{"compound": "triclinic N10Sc7TaTi2", "space_group": "No. 2", "method": "r2SCAN", "magnetization M [Bohr magnetons per atom]": 0.00}
{"compound": "cubic Au6Ga6Mg4Rh", "space_group": "No. 229", "method": "PBEsol", "magnetization M [Bohr magnetons per atom]": 0.00}
{"compound": "TiPdPb", "space_group": "F-43m", "method": "r2SCANh", "magnetization M [Bohr magnetons per atom]": 0.00}
{"compound": "orthorhombic ordered Ga0.2Al0.8P", "space_group": "No. 44", "method": "r2SCAN+rVV10", "magnetization M [Bohr magnetons per atom]": 0.00}
{"compound": "monoclinic F5MoZn", "space_group": "No. 15", "method": "r2SCAN+U", "remark": "the magnetic order is undecided", "magnetization M [Bohr magnetons per atom]": 0.00}
{"compound": "cubic O20Sb12Si", "space_group": "No. 197", "method": "r2SCANh", "magnetization M [Bohr magnetons per atom]": 0.00}
{"compound": "Y4Ta20Bi4Sb7O4", "space_group": "C2/m", "method": "r2SCAN+rVV10", "magnetization M [Bohr magnetons per atom]": 0.00}
{"compound": "orthorhombic ordered Hf2W0.5Mo0.5Te2", "space_group": "No. 65", "method": "r2SCAN+rVV10", "magnetization M [Bohr magnetons per atom]": 0.00}
{"compound": "B6TeO12", "space_group": "P6", "method": "HSE06", "magnetization M [Bohr magnetons per atom]": 0.00}
{"compound": "hexagonal C8F", "space_group": "No. 187", "method": "r2SCAN", "magnetization M [Bohr magnetons per atom]": 0.00}
{"compound": "rhombohedral AuO2Sc", "space_group": "No. 166", "method": "HSE06", "magnetization M [Bohr magnetons per atom]": 0.00}
{"compound": "Ta2W3Si10", "space_group": "I4/mmm", "method": "r2SCAN+rVV10", "magnetization M [Bohr magnetons per atom]": 0.00}
{"compound": "La4Nd2O9", "space_group": "C2/m", "method": "r2SCAN", "remark": "4f moments left out", "magnetization M [Bohr magnetons per atom]": 0.00}
{"compound": "trigonal BiCsSn", "space_group": "No. 156", "method": "r2SCAN+rVV10", "magnetization M [Bohr magnetons per atom]": 0.00}
{"compound": "Pt2ZrO6", "space_group": "P42/mnm", "method": "r2SCAN", "magnetization M [Bohr magnetons per atom]": 0.00}
{"compound": "ZrSn2O6", "space_group": "Pnnm", "method": "r2SCAN", "magnetization M [Bohr magnetons per atom]": 0.00}
{"compound": "orthorhombic GeNb", "space_group": "No. 62", "method": "PBEsol", "magnetization M [Bohr magnetons per atom]": 0.00}
{"compound": "trigonal GePt2S6", "space_group": "No. 162", "method": "r2SCAN+rVV10", "magnetization M [Bohr magnetons per atom]": 0.00}
{"compound": "CuNiO2", "space_group": "Cmmm", "method": "r2SCAN+U", "magnetization M [Bohr magnetons per atom]": 0.00}
{"compound": "monoclinic Na4NiO6Ru", "space_group": "No. 5", "method": "r2SCAN+U", "magnetization M [Bohr magnetons per atom]": 0.00}
{"compound": "NdCu3Al4O12", "space_group": "Im-3", "method": "r2SCAN+U", "remark": "4f moments left out", "magnetization M [Bohr magnetons per atom]": 0.00}
{"compound": "trigonal Cs2FH2O6P2Sc", "space_group": "No. 164", "method": "r2SCAN", "magnetization M [Bohr magnetons per atom]": 0.00}
{"compound": "rhombohedral S2W", "space_group": "No. 160", "method": "HSE06+D3", "magnetization M [Bohr magnetons per atom]": 0.00}
{"compound": "hexagonal BCMg2", "space_group": "No. 194", "method": "r2SCAN", "magnetization M [Bohr magnetons per atom]": 0.00}